First-principles data

## (010) Cd4BeSe2Te3 surface (Cm), slab thickness = 4.3 Å
DFT-r2SCAN results
IP: 5.87 eV

## NaBO2 (P21/c)
DFT-PBEsol results
electron effective mass: 0.60 m_e

## ZrSi2, film, in (001) orientation,, with a thickness of about 9 Å
DFT-PBEsol results
average DOS within approximately ±0.2 eV of the Fermi level: 0.380 states/eV per atom

## K4CdAsP (R3m)
DFT-r2SCAN results
density: 2.385 g/cc
mean distance to the closest neighbouring atom: 2.948 Å
unit-cell edge length a: 5.736 Å
cell parameter along the c axis: 27.47 Å
avg. NN distance (P): 2.394 Å
avg. NN distance (As): 2.483 Å

## (001) Zn2C surface (P4_2/mnm), slab thickness = 6.6 Å
PBEsol+D3(BJ) results
work function: 5.05 eV

## ZnMgO2 (R-3m), neutral magnesium vacancy, 28-atom supercell
PBE+D3(BJ) results
total spin moment per cell: 2 μ_B
maximum local spin moment: 0.196 μ_B

## AlMnO3 (P-1), tin-on-manganese substitution, 1 out of 6
DFT-r2SCAN results
calculated highest occupied to lowest unoccupied eigenvalue gap: 0.234 eV

## MgZn3S4 (P3m1), neutral S vacancy (site 3 of 4), under +1% of biaxial strain in the (0001) plane, 32-atom cell, from the pure elements
PET-OMAD-S (machine-learned potential) results
formation enthalpy: 3.84 eV

## TaWMoN3 (P3m1), O substituting for N (next to 3 Mo and 3 Ta), 1 in 12
DFT-PBE results
energy of substitution: -1.30 eV

## Sn3HfO8 (Pmmm), zirconium-on-tin substitution (site 2 of 3), 1 out of 6
DFT-r2SCAN results
energy of substitution: -5.28 eV

## Al2V3TiC2 (P3m1)
PET-OMat-S (machine-learned potential) results
C44: 127.8 GPa
Poisson's ratio (Voigt–Reuss–Hill average): 0.193
longitudinal acoustic velocity (polycrystalline average): 8.157 km s⁻¹
speed of sound (shear waves, polycrystal): 5.032 km s⁻¹
θD from the mean sound velocity: 712.4 K

## (100) Ru5Nb4Ta surface (C2/m), slab thickness = 19.9 Å
DFT-r2SCAN results
average DOS within approximately ±0.2 eV of the Fermi level: 0.623 states/eV per atom

## (0001) AlVO3 surface (R-3), slab thickness = 9.1 Å
DFT-PBEsol results
surface energy: 1.71 J m⁻²

## (100) theta-Al2O3 surface (C2/m), slab thickness = 17.2 Å
PBE+D3(BJ) results
remark: doubtful: it includes the strain energy of another functional's geometry
surface energy: 1.02 J m⁻²
experiment: Al2O3 (phase not stated): mean surface energy = 0.905 J/m² (polycrystal)

## (11-20) CdAu surface (R-3m), slab thickness = 10.5 Å
DFT (LDA) results
remark: doubtful: it includes the strain energy of another functional's geometry
surface energy: 1.07 J m⁻²

## (10-10) wurtzite GaAs surface (P6_3mc), slab thickness = 14.1 Å
PBE+D3 results
IP: 4.89 eV
experiment: GaAs (F-43m): ionisation energy = 5.47 eV (vacuum-cleaved surface)

## (010) Ge2SeTe surface (Cm), slab thickness = 10.1 Å
DFT-PBEsol results
electron affinity (EA): 4.25 eV

## MAX-phase GaMo2C, neutral molybdenum vacancy, 32-atom supercell
DFT-PBEsol results
average DOS within approximately ±0.4 eV of the Fermi level: 0.532 states/eV per atom

## β-H2CdO2, two-dimensional (2D) nanosheet, 3-layer
GLLB-SC results
calculated lowest direct bandgap: 4.227 eV

## (010) Ta3CN2 surface (Amm2), slab thickness = 18.4 Å
DFT-PBE results
work function: 4.42 eV

## (10-10) MoTiN2 surface (P-3m1), slab thickness = 5.0 Å
SevenNet-l3i5 (machine-learned potential) results
surface energy: 1.07 J m⁻²

## Ag3Mg (I4/mmm), cadmium-on-magnesium substitution, 1 out of 8
DFT (LDA) results
remark: doubtful: it includes the strain energy of another functional's geometry
energy of substitution: 0.54 eV

## Ge3Si5 (R3m), neutral germanium vacancy (site 1 of 3), 32-atom simulation cell, Ge-rich chemical potentials
DFT-PBE results
remark: doubtful: it includes the strain energy of another functional's geometry
formation enthalpy: 2.29 eV

## Ga2Al5As5Sb2 (R3m)
DFT-PBEsol results
unit-cell edge length a: 4.103 Å
cell parameter along the c axis: 70.31 Å